First-principles data

Cs3KAu2AsP (Pm, no. 6), +2% biaxial strain in the (001) plane by r²SCAN -> longest Au–neighbour distance in the first coordination sphere 2.511 Å, out-of-plane strain normal to (001) -2.339 %
AuC2N3 (Cmcm, no. 63), -2.4% biaxial strain in the (001) plane by HSE06+D3 -> longest Au–neighbour distance in the first coordination sphere 1.956 Å, out-of-plane strain normal to (001) 0.442 %
Au2Ag8InSb (C2/m, no. 12), at 10 GPa by r²SCAN -> longest Au–neighbour distance in the first coordination sphere 2.941 Å, relative volume variation -7.707 %
Rb2AuCuSe2 (C2/m, no. 12), +1% uniaxial strain along [100] by r²SCAN -> longest Au–neighbour distance in the first coordination sphere 2.625 Å, average lateral strain -0.295 %
epsilon-Au3In, -1% uniaxial strain along [001] by r²SCAN (remark: doubtful: two programs disagree under PBEsol) -> longest Au–neighbour distance in the first coordination sphere 3.041 Å
Pd4AuSn (C2/m, no. 12), +0.75% uniaxial strain along [001] by r²SCAN -> longest Au–neighbour distance in the first coordination sphere 2.928 Å, average lateral strain -0.283 %
NbAu5 (Cmmm), -1.6% uniaxial strain along [001] by r²SCAN -> longest Au–neighbour distance in the first coordination sphere 3.050 Å, average lateral strain 0.735 %
La2Ag3AuSi4 (C222, no. 21), at 1.5 GPa by r²SCAN -> longest Au–neighbour distance in the first coordination sphere 2.584 Å, relative volume variation -1.402 %
AuAsO2 (P21/m), +1.6% biaxial strain in the (001) plane by PBEsol -> longest Au–neighbour distance in the first coordination sphere 2.056 Å, out-of-plane strain normal to (001) -1.886 %